Computed values

Calculations on Se replacing Br (Se_Br) in trigonal ordered Hf0.5Ti0.5Br3 (space group P-31m, #162) (5.56% Se substitution) with HSE06+D3(BJ) yield a total spin magnetic moment of the cell of 3 μB and a max. atomic spin moment ms of 1.517 μB.